{"compound": "gallium(III) oxide", "space_group": "R3̄, No. 148", "method": "PBEsol", "enthalpy of formation [eV atom⁻¹]": -1.89, "experimental value": "Ga2O3 (C2/m): formation enthalpy = -2.257 eV/atom (298.15 K)"}